Simulation summary

* wurtzite AlN (P63mc), Pt on Al's site, neutral, 3 unpaired electrons, 1e20 defects/cm³, 300 K, relaxation-time approximation: HSE06 (partly with r2SCAN force constants) + T-matrix and Boltzmann transport (remark: the same calculation in r2SCAN missed its lab check; leaves out scattering by the defect's spin or reorientation) phonon frequency (below which 50% of the heat is carried) 6.7 THz, phonon mean free path (below which 50% of the heat is carried) 70 nm
* β-silicon nitride, Ga incorporated on the Si sublattice, charge state -1, free-carrier scattering neglected, defect concentration 1 × 10²⁰ cm⁻³, T = 300 K, RTA: r2SCAN + T-matrix and Boltzmann transport (remark: this method missed its lab check on dopants that give free carriers; the defect's scattering is probably a little low; this method makes the pure crystal's conductivity far too high) phonon frequency (below which 50% of the heat is carried) 3.1 THz, phonon mean free path (below which 50% of the heat is carried) 390 nm
* α-aluminum oxide, P incorporated on the Al sublattice, charge state +2, free-carrier scattering neglected, defect concentration 1 × 10²⁰ cm⁻³, T = 300 K, RTA: HSE06 (partly with r2SCAN force constants) + T-matrix and Boltzmann transport (remark: the same calculation in r2SCAN missed its lab check on dopants that give free carriers; the defect's scattering is probably a little low) phonon frequency (below which 50% of the heat is carried) 4.5 THz, phonon mean free path (below which 50% of the heat is carried) 61 nm
* 4H-SiC (P63mc), Ba on Si's site, 4H polytype, quasi-cubic (k) Si site, charge -2, no free-carrier scattering, 1e20 defects/cm³, 300 K, relaxation-time approximation: PBEsol (partly with r2SCAN force constants) + T-matrix and Boltzmann transport (remark: the same calculation in r2SCAN missed its lab check on dopants that give free carriers; the defect's scattering is probably a little low; from a small supercell, whose images affect the defect strongly) phonon frequency (below which 50% of the heat is carried) 5.0 THz, phonon mean free path (below which 50% of the heat is carried) 100 nm
* C (Fd-3m), interstitial Ni, neutral, 1e20 defects/cm³, 300 K, relaxation-time approximation: PBEsol (partly with r2SCAN force constants) + T-matrix and Boltzmann transport (remark: the same calculation in r2SCAN missed its lab check; from a small supercell, whose images affect the defect strongly) phonon frequency (below which 50% of the heat is carried) 11 THz, phonon mean free path (below which 50% of the heat is carried) 120 nm
* rhombohedral indium gallium zinc oxide (ZnInGaO$_{4}$) (R3m, no. 160), Sb incorporated on the Zn sublattice, ordered host, 1×10²⁰ defects per cm³ in charge state +3, at 300 K, within the RTA, excluding free-carrier scattering: r2SCAN + T-matrix and Boltzmann transport (remark: this method missed its lab check on dopants that give free carriers; the defect's scattering is probably a little low; the real, disordered material conducts heat much less well) phonon frequency (below which 50% of the heat is carried) 1.3 THz, phonon mean free path (below which 50% of the heat is carried) 280 nm
* corundum-type gallium(III) oxide, P incorporated on the O sublattice, charge state -1, free-carrier scattering neglected, defect concentration 1 × 10²⁰ cm⁻³, T = 300 K, RTA: HSE06 (partly with r2SCAN force constants) + T-matrix and Boltzmann transport (remark: the same calculation in r2SCAN missed its lab check on dopants that give free carriers; the defect's scattering is probably a little low) phonon frequency (below which 50% of the heat is carried) 2.4 THz, phonon mean free path (below which 50% of the heat is carried) 47 nm
* c-silicon, Tl on a lattice site, charge state -1, free-carrier scattering neglected, defect concentration 1 × 10²⁰ cm⁻³, T = 300 K, RTA: r2SCAN + T-matrix and Boltzmann transport (remark: this method missed its lab check on dopants that give free carriers) phonon frequency (below which 50% of the heat is carried) 3.8 THz, phonon mean free path (below which 50% of the heat is carried) 85 nm
* bixbyite In2O3 (Ia-3), Se on O's site, neutral, 1e20 defects/cm³, 300 K, relaxation-time approximation: r2SCAN + T-matrix and Boltzmann transport (remark: this method missed its lab check) phonon frequency (below which 50% of the heat is carried) 1.2 THz, phonon mean free path (below which 50% of the heat is carried) 180 nm
* cubic boron arsenide, Mg incorporated on the B sublattice, charge state -1, free-carrier scattering neglected, defect concentration 1 × 10²⁰ cm⁻³, T = 300 K, RTA: HSE06 (partly with r2SCAN force constants) + T-matrix and Boltzmann transport (remark: the same calculation in r2SCAN missed its lab check on dopants that give free carriers) phonon frequency (below which 50% of the heat is carried) 2.4 THz, phonon mean free path (below which 50% of the heat is carried) 380 nm
* wurtzite gallium nitride (P6$_{3}$mc, no. 186), Cd incorporated on the Ga sublattice, charge state -1, free-carrier scattering neglected, defect concentration 1 × 10²⁰ cm⁻³, T = 300 K, RTA: HSE06 (partly with r2SCAN force constants) + T-matrix and Boltzmann transport (remark: the same calculation in r2SCAN missed its lab check on dopants that give free carriers; the defect's scattering is probably a little low) phonon frequency (below which 50% of the heat is carried) 2.0 THz, phonon mean free path (below which 50% of the heat is carried) 840 nm
* cubic boron phosphide, Si incorporated on the B sublattice, charge state +1, free-carrier scattering neglected, defect concentration 1 × 10²⁰ cm⁻³, T = 300 K, RTA: r2SCAN + T-matrix and Boltzmann transport (remark: this method missed its lab check on dopants that give free carriers) phonon frequency (below which 50% of the heat is carried) 4.1 THz, phonon mean free path (below which 50% of the heat is carried) 810 nm
* diamond-cubic germanium (Fd$\bar{3}$m, no. 227), H at an interstitial site, charge state -1, free-carrier scattering neglected, defect concentration 1 × 10²⁰ cm⁻³, T = 300 K, RTA: HSE06 (partly with r2SCAN force constants) + T-matrix and Boltzmann transport (remark: the same calculation in r2SCAN missed its lab check on dopants that give free carriers; from a small supercell, whose images affect the defect strongly) phonon frequency (below which 50% of the heat is carried) 1.1 THz, phonon mean free path (below which 50% of the heat is carried) 800 nm
* cubic boron nitride, Na incorporated on the B sublattice, defect density 1e20 cm-3, +1 charge state, 3 unpaired spins, 300 K, BTE-RTA, electron-phonon scattering not included: HSE06 (partly with r2SCAN force constants) + T-matrix and Boltzmann transport (remark: the same calculation in r2SCAN missed its lab check on dopants that give free carriers; the defect's scattering is probably a little low; leaves out scattering by the defect's spin or reorientation; from a small supercell, whose images affect the defect strongly) phonon frequency (below which 50% of the heat is carried) 10 THz, phonon mean free path (below which 50% of the heat is carried) 140 nm